Calculated properties

Q: What does r2SCAN give for the Be$_{Y}$ defect in cubic yttria in Ia$\bar{3}$ (on the 8a site with 6 O neighbours at a mean 2.28 Å) (remark: this charge state isn't settled)?
A: The local magnetic moment on the Be atom in charge state +2, within its PAW sphere is -0.01 Bohr magnetons.